- amorphous oxide with a metal composition of In:Ga:Zn = 1:3:2, Ga atom (with a share of the trapped electrons; neighbours O at 1.83, 1.97 and 2.02 Å; nearest metal In at 2.64 Å; 2.2 Å from the defect) at an O vacancy holding one H (charge -1; as H on metal; the missing O was bonded to 1 In and 3 Ga; nearest metals Ga at 1.8 Å, Ga at 2.2 Å, In at 2.2 Å, Ga at 2.4 Å and Ga at 3.0 Å): LAK ΔSCF on r²SCAN geometries (remark: not checked against measurements; a learned potential made the glass; metals trap two of the electrons, and in HSE06 such forms are almost never as stable as charge +1; includes a lasting rearrangement of the glass; without the cell's charged background, about 0.2 eV higher per unit of positive charge) Ga 2p BE shift vs. mean Ga BE of the defect-free film -0.42 eV
- ruthenium in place of aluminum at an asymmetric 52.2° Σ75 (3 -4 0)/(2 -11 10) grain boundary in RuAl with the CsCl structure, antisites at 3.0 at./nm² in the lowest-energy distribution found: LAK + Landauer transport (remark: the same calculation in r2SCAN missed its lab check on pure metals' clean boundaries; without spin, though a magnetic state lies lower) areal resistance 1.69 fΩ m², mean reflection coefficient for electrons arriving from the (3 -4 0) grain 69.5 %, mean reflection coefficient for electrons arriving from the (2 -11 10) grain 69.7 %, Landauer conductance per unit area 0.4123 ×10¹⁵ S/m²
- P on Mo's site in free-standing monolayer 2H-MoTe2: r²SCAN+rVV10 + spin-orbit coupling (remark: such values missed their lab check) (-/2-) charge transition level above the VBM 1.60 eV, (-/2-) charge transition level below the CBM -0.57 eV, (-1/-2) transition level referenced to vacuum -3.34 eV
- ZnF2/Ru(0001): detailed balance with unit sticking on r²SCAN+rVV10//rev-vdW-DF2 (remark: the same calculation in rev-vdW-DF2 missed its lab check on binding energies) log10 of the desorption rate constant in s⁻¹ at 200 °C -8.3, log10 of the desorption rate constant in s⁻¹ at 300 °C -4.1, log10 of the desorption rate constant in s⁻¹ at 400 °C -1.3
- La2O3 (0001) facet (hexagonal phase, hydroxylated with OH, rearranged) after an areal HF uptake of 6.7 nm⁻², 1.20 nm² supercell: r²SCAN+rVV10 (remark: a rebuilt layer, which a real surface needn't reach) vacuum level shift relative to the unmodified surface, referenced to the electrostatic potential deep in the slab 1.04 eV
- monoclinic HfO2, point defect Sn_Hf, charge -2, atom: Sn with 7 O at 2.14 to 2.60 Å, part of the defect: r²SCAN ΔSCF (remark: such values missed their lab check, which had only other elements) ΔEB(Sn 3d) relative to Sn_Hf (q = 0) -2.40 eV, initial-state component of the Sn 3d XPS chemical shift, referenced to tin substituting for hafnium in the 0 charge state -2.23 eV, Sn 3d XPS shift due to final-state effects (referenced to tin substituting for hafnium in the 0 charge state) -0.17 eV
- the reaction TaI3* → TaI2* + I* on Si-terminated TaSi2(10-12): optB88-vdW//rev-vdW-DF2 (remark: the same calculation in rev-vdW-DF2 missed its lab check; the surface itself rearranges) barrier height from the adsorbed reactant to the transition state 0.19 eV
- 4H-SiC, nearest-neighbor O_C–B_C pair, 4H polytype, charge 0, spin 1/2, on the hexagonal site of C and the quasi-cubic site of C, about Cs symmetry, nucleus: O with 3 Si at 1.81 to 1.88 Å, part of the defect, 2.63 Å from the atom with the most spin: HSE06 isotropic hyperfine interaction with the oxygen-17 nucleus -169 MHz, b(¹⁷O) in A∥ = a + 2b -10.0 MHz, CQ(¹⁷O) 6.35 MHz, electric field gradient asymmetry parameter 0.09, integrated spin magnetization in the atom's Voronoi volume 0.110 electrons, s-orbital spin population in the atom's PAW sphere 0.018 electrons
- zinc-blende Si0.5Ge0.5, point defect C_i, an ordered alloy, charge -1, spin 1/2, about Cs symmetry, nucleus: Si with 4 Ge at 2.40 to 2.49 Å, 5.86 Å from the atom with the most spin: DD-PBE0 on HSE06 geometries integrated spin magnetization in the atom's Voronoi volume 0.047 electrons
- hydroxylated α-Al2O3(0001) with a bridging OH density of 15.3 nm⁻², band of the bend of OH bonded to two Al (the 2nd highest in wavenumber of 3 such; 2 modes per cell) at the reacting site before the step O-H* + SiCl4 → O-SiCl3* + HCl, 1.4 nm² surface cell: PBEsol (remark: not checked against measurements; less sure, as it couples to atoms that were held) IR intensity per cell with the field normal to the surface 5.7 km/mol
- amorphous oxide with a metal composition of In:Ga:Zn = 1:4:1, Ga atom (neighbours O at 1.91, 1.91, 1.94, 1.98 and 2.00 Å; nearest metal Ga at 2.91 Å; 4.72 Å from the defect) at an O vacancy (charge +1; the missing O was bonded to 3 Ga; nearest metals Ga at 1.8 Å, Ga at 2.0 Å, Ga at 2.2 Å, Ga at 3.1 Å and Zn at 3.1 Å): r2SCAN (remark: not checked against measurements; a learned potential made the glass; it may ionize in a larger cell; this method's Ga and In couplings were 30 to 70% too small in two measured radicals; the isotropic part lacks core polarization; this form is never the stable one in HSE06) isotropic hyperfine coupling a_iso of gallium-69 173 MHz, ⁶⁹Ga principal hyperfine coupling (smallest in magnitude) 169 MHz, ⁶⁹Ga hyperfine coupling Ayy (intermediate-magnitude principal value) 170 MHz, largest-magnitude principal component of the gallium-69 hyperfine interaction 180 MHz
- anatase (TiO2), point defect Au_Ti: G₀W₀@r²SCAN + r²SCAN relaxation energies (remark: spin-orbit coupling matters here, and is left out; less sure for a partly filled d or f shell; a charge may not be stable; the host's gap is unsure; not converged with the cell's size; not checked against measurements) (+/0) charge transition level above the VBM 1.86 eV, (0/-) charge transition level above the VBM 1.69 eV
- Cu (space group Fm-3m), free-standing (111) slab, 1.45 nm thick,, d = 7 ML, current parallel to [1-21], T = 300 K: PBEsol on rescaled r²SCAN geometries (remark: not checked against measurements) ballistic Landauer conductance per width 21.2 G₀/nm, ballistic Landauer conductance per cross-sectional area G/A 1.14 ×10¹⁵ S/m², (G_bal/A)/(G_bal/A)_bulk 1.00, conductivity normalised by its bulk value at the same constant τ 0.967
- α-cristobalite SiO2(101) with 4.9 Si-CH3 per nm², etch step (*O)3Si(CH3) + H2O(g) → (*O)2Si(CH3)(OH) + *OH (H2O breaking the Si-O back bond), cell area 1.63 nm²: r²SCAN+rVV10 bond length d_Si–O in the product for the bond formed in the reaction 1.66 angstrom, bond length d_O–H in the product for the bond formed in the reaction 0.97 angstrom
- InGaZnO4 in the amorphous phase, O atom (bonded to 1 In and 2 Ga; 3.70 Å from the defect) at an O vacancy (charge +2; the missing O was bonded to 3 In and 1 Zn; nearest metals In at 2.2 Å, Zn at 2.3 Å, In at 2.4 Å, In at 2.6 Å and Ga at 3.1 Å): LAK on r²SCAN geometries (remark: such values missed their lab check; a learned potential made the glass) C_Q(¹⁷O) 5.47 MHz
- the aqueous cleavage of the Y-O bond of YF2(H2O)-OY(OH)2(H2O) (a cluster model of Y2O3) by H2O2 (keeping its O-O bond), 3 further explicit waters, etchant at 1 mol/L, a path on which the metal first binds the new group: ωB97M-V/C-PCM//B3LYP-D4 (remark: this method missed its lab check; the change with temperature is unreliable; the metal has fewer neighbors than in many solids, so may react far more easily than its film; the metal may hold too few waters; ωB97M-V's barriers on metals are below measured ones; forms with a further bridge, which can be much lower, were left out) base-10 logarithm of the per-bond Eyring rate in s⁻¹ at 80 °C and an etchant concentration of 1 mol L⁻¹ 4.4
- gaseous Zr(NMe2)2(OH)⁺, singlet, cation of: bis(dimethylamido)(hydroxo)zirconium: ωB97X-D3(BJ) Zr partial atomic charge (Hirshfeld) 1.01 e, lowest Hirshfeld charge on a single dimethylamido ligand 0.05 e, highest Hirshfeld charge on an NMe2 ligand 0.09 e, Hirshfeld (stockholder) charge of coordinated OH -0.15 e
- (001) SrO/BaO superlattice in the rock-salt structure, 2/2 cation-plane stacking, stress-free, P4/nmm, pseudocubic a ≤ b: PBEsol (remark: not checked against measurements) unit-cell edge length a 5.319 angstrom, cell length b 5.319 angstrom, unit-cell dimension c 5.335 angstrom, V/Z 37.74 Å^3
- reaction Ni(cyclo[CCHCHCHCH])(Cp)* → Ni(Cp)* + cyclo[CCHCHCHCH]* on Ni/Si-terminated NiSi(111): rev-vdW-DF2 (remark: this method missed its lab check; the saddle has no imaginary mode on a rigid slab) barrier height from the adsorbed reactant to the transition state 0.06 eV
- SiF3-OB(OH)2 + HF reaction in water (Si–O cleavage, borosilicate glass cluster model), 3 additional explicit H₂O, etchant at 1 mol L⁻¹, associative reaction path: PBE0-D3(BJ)/SMD//B3LYP-D4 (remark: this method missed its lab check) ΔG(isolated reactants → Si–O cleavage TS4) at 25 °C 15.6 kJ/mol, ΔG of the product complex vs. separated reactants (25 °C) -4.1 kJ/mol
- amorphous indium-gallium oxide (1:5 In:Ga), O atom (neighbours Ga at 1.86 Å (which has 3 O), Ga at 1.86 Å (4 O), Ga at 2.18 Å (4 O); 2.16 Å from the defect) at an O vacancy (charge +1; the missing O was bonded to 3 Ga; nearest metals Ga at 1.2 Å, Ga at 1.8 Å, Ga at 3.3 Å, Ga at 3.6 Å and Ga at 3.6 Å): r2SCAN (remark: not checked against measurements; a learned potential made the glass; this form is never the stable one in HSE06) isotropic ¹⁷O hyperfine constant a_iso -226 MHz, smallest-magnitude principal value of the ¹⁷O hyperfine tensor -209 MHz, oxygen-17 principal hyperfine parameter A of intermediate magnitude -209 MHz, largest-magnitude principal component of the oxygen-17 hyperfine interaction -260 MHz
- decomposition of the HCl adsorbate to Cl and H adatoms on rhodium (111): harmonic transition-state theory on r²SCAN+rVV10//rev-vdW-DF2 (remark: the same calculation in rev-vdW-DF2 missed its lab check on barriers; no saddle was found on the path; the slab's lower magnetic state isn't used) 300 °C reverse rate constant per site at unit coverages, log10(k/s⁻¹) -0.3, log10 of the fraction of gas-phase collisions with the surface that lead to reaction at 300 °C 0.0
- GaN (space group P63mc), ordered In-for-Ga substitution (1 per 6 Ga sites), wurtzite-type, uncharged Ga5InN6 cell in space group P31m, [0001] tensile loading with all other stresses relaxed to zero: r2SCAN transverse strain perpendicular to the loading direction and to [2-1-10] at 13.8% tensile strain -1.5 %, transverse strain perpendicular to the loading direction and to [2-1-10] at 15% tensile strain -1.4 %
- the L12 Al3Sc(111) / CsCl-type IrAl(110) junction, listed from the bottom up, matched at 5:12 surface cells, strained by up to 1.8%, each crystal's close-packed rows turned from the last one's by 19°: r2SCAN (remark: an idealized interface; a layer is distorted or partly rebuilt) net Bader charge per unit area on the bottom Al3Sc layer 7.6 e/nm², net Bader charge per unit area of the upper IrAl -7.6 e/nm²
- gaseous GaMe2(OCH2CF3), name: dimethyl(2,2,2-trifluoroethoxo)gallium: binary-encounter-Bethe (BEB) theory on Hartree-Fock orbitals with an ωB97M-V threshold (remark: not checked against measurements) total ionisation cross section σ_ion for 12 eV electrons 0.228 Å², total ionisation cross section σ_ion for 15 eV electrons 0.957 Å², total ionisation cross section σ_ion for 20 eV electrons 3.63 Å², total ionisation cross section σ_ion for 30 eV electrons 8.63 Å², total ionisation cross section σ_ion for 50 eV electrons 13.7 Å², total ionisation cross section σ_ion for 70 eV electrons 15.5 Å²
- AlN(0001) fully covered by NH2 and NH3 in a 3:1 ratio, one per top Al site, dicarbonyl(methylcyclopentadienyl)(nitrosyl)molybdenum adsorbed, 1.00 nm² supercell, gas pressure 10 Pa: transition-state theory on HSE06-D3(BJ)//r²SCAN+rVV10 (remark: not checked against measurements; the polar slab has an unscreened field) base-10 logarithm of the equilibrium fractional coverage of the intact adsorbate at 250 °C, without reactions -7.5
- otherwise H-covered Si(110), band of the antisymmetric stretch of H bonded to Ge and Si (one mode per cell) at the reacting site after the step GeH3* → GeH* + H2(g) (at two bonded surface atoms (Si-GeH3 and Si-H)), 1.3 nm² cell: r²SCAN+rVV10 (remark: the product may have lower forms) ω_harm 1498 cm⁻¹, harmonic frequency ω of the deuterated analog (D for H) 1060 cm⁻¹
- gaseous phenol: ωB97X-D3(BJ) zero-point energy correction 2.881 eV
- amorphous indium-gallium oxide (1:2 In:Ga), nearest metal to an H on metal at interstitial H (charge -1): r²SCAN ΔSCF (remark: not checked against measurements; a learned potential made the glass; some sites include a lasting rearrangement of the glass; most sites probably have a lower form) 1-sigma scatter of the Ga 2p core-electron binding energy shift (ΔCEBE) across 4 sites where the atom concerned is gallium 0.27 eV, 1-sigma scatter of the In 3d core-electron binding energy shift (ΔCEBE) across 4 sites where the atom concerned is indium 0.43 eV
- the gas-phase reaction HF + Si(NH2)3 → H + SiF(NH2)3, second reactant: a molecular model of a K centre, which is a threefold Si with an unpaired electron; surface modeled: silicon nitride: PBE0-D3(BJ)//ωB97X-D3(BJ) (remark: not checked against measurements) enthalpy of the doublet transition state relative to the separated reactants at 298 K 30.5 kJ/mol
- Cu2O(100) at a bridging OH coverage of 5.6 nm⁻² (a proxy for the native oxide on Cu) versus amorphous HfO2 at a surface OH coverage of 6.7 nm⁻², initial uptake of tetrakis(dimethylamido)hafnium after the inhibitor butylphosphonic acid (100 Pa; a full layer wherever it stays), precursor gas at 10 Pa: transition-state theory on HSE06-D3(BJ)//r²SCAN+rVV10 (no better than guessing on published processes) (remark: r2SCAN+rVV10 missed its lab check on sticking probabilities; first steps on ideal surfaces, not a film's selectivity; one patch of a glass that a learned potential made; this approach missed its lab check on selectivity; uptake on HfO2 is rough; uptake on oxidised Cu may be too low) lg of the uptake rate on surface-oxidised Cu relative to that on HfO2, at 150 °C -64.3, lg of the uptake rate on surface-oxidised Cu relative to that on HfO2, at 250 °C -51.6, lg of the uptake rate on surface-oxidised Cu relative to that on HfO2, at 350 °C -42.9
- gas-phase dissociative electron attachment e⁻ + Mo(O)MeCl → Mo(O)Me⁻ + Cl: B2GP-PLYP-D3(BJ)//ωB97X-D3(BJ) (remark: not checked against measurements; a ground state's spin is unsure; spin-contaminated) Eth (thermochemical, 0 K) 3.73 eV